Computed values

Within DFT (PBE), Ti₂Ru₄RhAl₃ (P4mm) (remark: doubtful: the k-mesh, or the interpolation on it, may be too coarse) is found to have a density of states within about 0.2 eV of the Fermi level of 0.473 states/eV per atom.